Calculated properties

MgIrGe (space group #189); TPSS; density of states within about 0.4 eV of the Fermi level: 0.330 states/eV per atom
PtNi2CuAl4 (space group #47), Mn_Ni center (site 2 of 2), 1 in 8; GGA-PBEsol; density of states within about 0.4 eV of the Fermi level: 0.358 states/eV per atom
Co3PdNi2 (space group #187), V_Co⁰ center (next to 6 Co, 3 Ni and 3 Pd), 54-atom cell; r2SCAN meta-GGA; density of states within about 0.4 eV of the Fermi level: 0.982 states/eV per atom; spin polarisation near the Fermi level: -69.85 %; largest spin moment on one atom: 2.085 μB
Nb6CS7 (space group #1), middle pair; GGA-PBEsol; density of states within about 0.4 eV of the Fermi level: 0.428 states/eV per atom
RuCoCu2Al6 (space group P3m1), neutral Al vacancy (site 4 of 6), 40-atom cell; AM05; density of states within about 0.4 eV of the Fermi level: 0.411 states/eV per atom
HfPt6Ag (space group #123), Pt_Ag⁰ center, 32-atom cell; r²SCAN+SOC; density of states within about 0.4 eV of the Fermi level: 0.783 states/eV per atom
MoIr7 (space group #225), V_Ir⁰ center (next to 10 Ir and 2 Mo), 32-atom cell; SCAN; density of states within about 0.4 eV of the Fermi level: 0.756 states/eV per atom
TiZnIn2 (space group #123); WC; density of states within about 0.4 eV of the Fermi level: 0.403 states/eV per atom
MoVS3Se (space group Pmm2), neutral S-on-Se antisite, 24-atom cell; vdW-DF2; density of states within about 0.4 eV of the Fermi level: 0.557 states/eV per atom
Sc4Ag2CuAl (space group #166); r2SCAN meta-GGA; density of states within about 0.4 eV of the Fermi level: 0.752 states/eV per atom
Cu4NiSi2S7 (space group #1); EV93; density of states within about 0.4 eV of the Fermi level: 0.418 states/eV per atom; spin polarisation near the Fermi level: -23.67 %; largest spin moment on one atom: 0.916 μB
Ti2RhC (space group #166); r²SCAN+SOC; density of states within about 0.4 eV of the Fermi level: 0.628 states/eV per atom